Computed values

At the PBEsol level, CoPdScSn [No. 129] shows a bulk modulus of 146 GPa.
According to r2SCAN, CuMn2Zn [No. 99] has a bulk modulus of 102 GPa.